Within GW (G₀W₀@r²SCAN), BiCdS2Br (C2/m) (start: r²SCAN) is found to have a calculated E$_{gap}$ of 2.7 eV. Na2BaSi2O6 (P21) was studied in DD-r²SCANH with spin-orbit coupling, where its calculated E$_{gap}$ equals 8.3 eV. Within HSE, CdInPSe (R3m, #160) is found to have a calculated E$_{gap}$ of 1.3 eV. Within G0W0 with spin-orbit coupling, NbO$_{6}$SbTi (P$\bar{1}$, #2) is found to have a calculated E$_{gap}$ of 3.9 eV. Within HSE, CaLaCrMoO6 (Pc) is found to have a calculated E$_{gap}$ of 1.5 eV. α-sodium cobalt oxide was studied in HSE, where its calculated E$_{gap}$ equals 4.1 eV. Within r²SCAN+rVV10, AgF$_{6}$LiTi (P$\bar{3}$1c, #163) is found to have a calculated E$_{gap}$ of 2.5 eV. Within r²SCAN, ordered Ta$_{0.5}$Nb$_{0.5}$C (P6$_{3}$/mmc, #194) is found to have a calculated E$_{gap}$ of 0.0 eV.